r2SCAN predicts that La2Pt2Hg in Immm, no. 71 (remark: doubtful: it relaxed to a cell whose proportions differ from the given one's by over 8%; without LO-TO splitting) has a highest Γ-point phonon frequency of 140 cm⁻¹. PET-OMat-S (machine-learned potential) predicts that Zr2NiAl in Pmm2 (remark: without LO-TO splitting) has a highest Γ-point phonon frequency of 346 cm⁻¹.